Within DFT-r2SCAN, Y8MnNi8Bi7 (F-43m, #216) is found to have a formation energy of -0.64 eV/atom.
Within DFT-r2SCAN, ErCoSi (Pnma) is found to have a formation energy of -0.72 eV/atom.
MnFe7 (I4/mmm) was studied in DFT-r2SCAN, where its formation energy equals 0.06 eV/atom.
Within r²SCAN+rVV10, KCuHfTe3 (P2_1/m, #11) is found to have a formation energy of -0.90 eV/atom.